Computed values

formula & case & theory & remark & result \\
\hline
the reaction CH3C(C)CC(CH3)CHO* + O* → CH3C(C)CC(CH3)CO* + OH* on Ru(10-11) & - & rev-vdW-DF2 & not checked against measurements & reaction energy (each species adsorbed separately) 0.09 eV \\
Al(CH$_{3}$)Cl* → AlCl* + CH$_{3}$* on Mo(111) & - & optB88-vdW//rev-vdW-DF2 & this method puts whole depositions too far uphill & reaction energy (each species adsorbed separately) -0.02 eV \\
SiOCH, modeled as methylated amorphous SiO$_{2}$ with 2.8 Si-CH$_{3}$ and 1.4 OH per nm² & reaction O-H* + Hf(NO3)4 → O-Hf(NO3)3* + HNO3, simulation cell cross-section 1.45 nm² & HSE06-D3(BJ)//r2SCAN+rVV10 & not checked against measurements; one patch of a glass that a learned potential made; other bonds change too; the product isn't quite the equation's; the slab may have a lower form & reaction energy (from the separated reactants to the separated products) -0.32 eV \\
*Si(CH$_{3}$)$_{2}$(OC(CH$_{3}$)(CHC(CH$_{3}$)(O))) → *acac + *Si(CH$_{3}$)$_{2}$ step on iridium (111) & acac: acetylacetonate & rev-vdW-DF2 & not checked against measurements & reaction energy (each species adsorbed separately) 0.23 eV \\
the reaction SiH2N(C(CH3)(NCH(CH3)2))(CH(CH3)2)* → iPr-amd* + SiH2* on Co/Si-terminated CoSi2(110) & iPr-amd: N,N'-diisopropylacetamidinate & RPBE//rev-vdW-DF2 & not checked against measurements & reaction energy (each species adsorbed separately) -0.42 eV \\
the reaction AlH(Me-amd)* → AlH* + Me-amd* on Cu(111) & Me-amd: N,N'-dimethylacetamidinate & optB88-vdW//rev-vdW-DF2 & this method puts whole depositions too far uphill & reaction energy (each species adsorbed separately) 1.15 eV \\
Hacac* → acac* + H* on the Rh(111) surface & Hacac: acetylacetone (enol), acac: acetylacetonate & rev-vdW-DF2 & not checked against measurements & reaction energy (each species adsorbed separately) -0.11 eV \\